Computed values

r2SCAN+rVV10 gives monoclinic AgInTeS (space group Cc) a computed band gap of 0.7 eV.
r2SCAN+U gives tetragonal BaPrMn2O5 (space group P4/mmm) (remark: 4f levels left out) a computed band gap of 0.0 eV.
r²SCAN predicts that CuFe2InSe4 (space group I-42m) has a computed band gap of 0.2 eV.
r2SCAN+rVV10 gives triclinic ZnIn2SeS3 (space group P1) a computed band gap of 1.8 eV.